Simulation summary

Within DFT-LDA, rhombohedral Bi₂AsTe (space group R-3m, No. 166) (remark: doubtful: it includes the strain energy of another functional's geometry) is found to have a formation energy of -0.02 eV/atom.